gaseous As(NHtBu)3
functional: PBE0-D3(BJ)
As-N distance (centre to ligand): 1.857 Å
intrinsic atomic orbital charge on the central As: 0.88 e
Bader charge on the central As: 1.45 e

gaseous As(NH2)3⁺, doublet, cation of: triaminoarsine
functional: ωB97X-D3(BJ)
As-N distance (center to ligand): 1.783 Å
N-As-N angle: 104 degrees